indium gallium aluminum arsenide InGaAlAs3 (P3m1) by DFT (LDA) (remark: doubtful: the gap is so narrow that the bands may be inverted) → mean electron effective mass 0.03 m_e